Computed values

rev-vdW-DF2 predicts that O$_3$ adsorbed on Ru(10-15) precovered with 1.2 dmpd per nm² (1.69 nm² cell, dmpd: 2,4-dimethylpentadienyl) (remark: an adsorbed state may be short-lived; it may split as it lands) has a shortest O–Ru bond length between adsorbate and surface of 1.92 Å and an O-O bond length of the adsorbed species of 1.43 Å.